With hybrid DFT (HSE06), we obtain for a near-interface H-decorated O_C defect in the polar-face SiO2/4H-SiC stack (4.2 Å into the 4H-SiC from interface 1, the Si face, (0001), of 4H-SiC against SiO2) (remark: one site in one model; not checked against measurements) a binding energy with respect to atomic H (positive = exothermic binding), q = +2 → +2 of -0.45 eV, a binding energy with respect to atomic H (positive = exothermic binding), q = +1 → +1 of 2.38 eV, a binding energy with respect to atomic H (positive = exothermic binding), q = 0 → 0 of 1.83 eV, an energy gained on binding a free H atom with the Fermi level at the top of the 4H-SiC valence band of 0.92 eV, a binding energy with respect to free atomic hydrogen for a mid-gap Fermi level in 4H-SiC (positive means favourable) of 2.16 eV and a binding energy relative to an isolated H atom with the Fermi level at the conduction band minimum of 4H-SiC (positive = bound) of 2.03 eV.